| Compound | Case | Functional | Remark | Electronic DOS in a window of about ±0.2 eV centered on the Fermi energy [states/eV per atom] | Spin polarization near the Fermi level [%] | Largest local spin magnetic moment μ_spin [μ_B] |
|---|---|---|---|---|---|---|
| vanadium(III) oxybromide | atomically thin sheet, biaxial in-plane strain ε = +2% | optB86b-vdW+U | doubtful: the run may have ended in a false, metastable or unconverged electronic or spin state | 0.694 | 100 | 1.994 |